With HSE06, we obtain for a FePd3Au(001) slab [C2/c] (9.0 Å film) a magnetic moment per atom of 0.8 Bohr magnetons per atom.